First-principles data

| Compound | Space group | Method | D(E) averaged from about 0.4 eV below to about 0.4 eV above E_F [states/eV per atom] |
|---|---|---|---|
| Sn3CSi12 | I-4m2 | PBE | 0.191 |